Simulation summary

Formula & Symmetry & Theory & Result \\
\hline
Mn$_3$(AsO$_4$)$_2$ (manganese orthoarsenate) & P2$_1$/c & r²SCAN+U & hole effective mass along b 1.5 m₀; effective mass of holes along c* 12 m₀; hole effective mass along a 23 m₀ \\
ReCuBa$_2$O$_6$ & R-3m & r2SCAN & hole effective mass in the ab plane 1.8 m₀; c-axis hole effective mass 6.3 m₀ \\
TlCdFe2Cl8 & P1 & r²SCAN+U+rVV10 & effective mass of holes in a direction inclined at 2° to [1−10] 6.2 m₀ \\
Ti$_5$Li$_7$O$_{12}$ & P1 & r²SCAN+U & hole mass 4° off the a-axis 2.5 m₀; effective mass of holes at 10° to the ac-plane normal 2.8 m₀ \\